| compound | space group | lab value | method | result |
|---|---|---|---|---|
| Li2ZnMnCl6 | R3 | - | r²SCAN+U | energy of formation -1.69 eV per atom |
| CaLa3Fe4O12 | Pm | - | r²SCAN+U | field gradient Vzz (Ca) -2.42 ×10²¹ V/m²; field gradient's asymmetry (Ca) 0.03; quadrupole coupling size (Ca) 2.39 MHz; highest NQR line (Ca) 0.512 MHz |
| Ba8RhPd2In | P2/m | - | r²SCAN | site moments (In) 0.10 μB |
| Y3NiAl3Si2 | P-62m | - | r²SCAN | mean Bader charge (Y) 1.55 e; mean Bader charge (Ni) -2.23 e; mean Bader charge (Al) 0.75 e; mean Bader charge (Si) -2.33 e |
| Ca2MnTaO6 | P21/c | CaMn0.5Ta0.5O3 (alloy, orthorhombic perovskite, Pnma): density = 5.811 g/cm³ (X-ray density) | r²SCAN+U | energy above hull 6 meV/atom; density 5.86 g/cm³; formation energy with spin-orbit coupling -3.086 eV/atom |
| K2IrOs3O12 | C2 | - | r²SCAN | net moment 0.00 μB per atom |
| ordered HfPdAgIn0.5Al0.5 | P-4m2 | - | r²SCAN | nearest neighbours (Hf–Pd) 2.77 Å; nearest neighbours (Pd–Al) 2.77 Å; nearest neighbours (Hf–Ag) 2.79 Å; nearest neighbours (Ag–In) 2.88 Å |
| BaCuAs | I41md | - | r²SCAN+rVV10 | nearest neighbours (Cu–As) 2.50 Å; nearest neighbours (Ba–Cu) 3.31 Å |